First-principles data

According to DD-PBE0 on HSE06 geometries, nickel substituting for lanthanum in hexagonal lanthanum(III) oxide (P-3m1) (charge 0, spin 3/2, about C3v symmetry, nucleus: La with 7 O at 2.36 to 2.77 Å, 3.93 Å from the atom with the most spin, mean of 6 alike) (remark: hardly checked against measurements for such a metal; the isotropic part lacks core polarization) has an isotropic ¹³⁹La hyperfine coupling a of 6.29 MHz and an axial ¹³⁹La hyperfine coupling b (A∥ = a + 2b) of 1.37 MHz.